DFT results

Crystal	Space group	Theory	Remark	Result
Cs5Na4Te4	I4/mmm	r2SCAN+rVV10	-	maximum local magnetic moment 0.09 μB; net magnetization 0.02 T; magnitude of the spin polarization at the Fermi level 44 %
Ca2Ni3	P-3m1	r2SCAN+rVV10	the magnetic order is undecided	maximum local magnetic moment 0.37 μB; net magnetization 0.06 T; magnitude of the spin polarization at the Fermi level 29 %; FM stabilisation energy against the most favourable competing order 1 meV per magnetic atom